Ar at the Σ17 (530)[001] symmetric tilt boundary in bcc Mo, solute on the Mo site 2.5 Å away from the interface plane, boundary area of 0.87 nm² per solute atom
functional: DFT-r2SCAN
remark: this method missed its lab check
segregation energy relative to a substitutional site in bulk Mo (negative = favorable segregation): -1.50 eV